First-principles data

tetragonal HfTi4N4 [I4/m, No. 87], neutral Ti vacancy defect, supercell of 36 atoms
functional: r²SCAN+SOC
DOS within ~0.4 eV of E_F: 0.403 states/eV per atom

Hg2CuTi-type Mn2CoGe, Fe substituting for Ge, site fraction 1/8
functional: r²SCAN
remark: doubtful: the average over energy may be far from the value at the Fermi level itself, and can even change the other way
DOS within ~0.4 eV of E_F: 0.547 states/eV per atom
spin polarization P close to the Fermi level: -32.33 %

hexagonal TiN (titanium nitride) [P-62m, No. 189]
functional: r²SCAN
DOS within ~0.4 eV of E_F: 0.658 states/eV per atom

ZrRhNiIn [F-43m], Ag substituting for In, 1 in 8
functional: r²SCAN+rVV10
DOS within ~0.4 eV of E_F: 0.726 states/eV per atom